Computed values

| Crystal | Space group | System | Theory | Calculated smallest direct gap [eV] |
|---|---|---|---|---|
| MgZnTe2 | - | (110) film, about 11 Å thick, with S for the outermost Te | HSE06 | 2.410 |
| Br1 Te1 Y1 | #59 | sheet, 2-layer-thick film | HSE06+D3 | 2.254 |
| At1 Br1 Mg1 | #12 | sheet, 2-layer-thick film | r2SCAN+D3(BJ) | 3.532 |
| Rb2 S4 Sc1 Y1 | - | (11-20) film, thickness ≈ 8 Å | HSE06 | 3.286 |
| H6 Ir1 Na1 Ra1(110) surface | #216 | slab thickness = 11.2 Å | HSE06 | 4.229 |
| Ga6PAs5 | C2 | (100) surface, 6.0 Å film | HSE06 | 0.910 |
| Cd1 Se4 Te1 Zn4 | #160 | - | HSE06 | 0.659 |
| Ga1 N2 Y1 | #156 | - | HSEsol | 2.268 |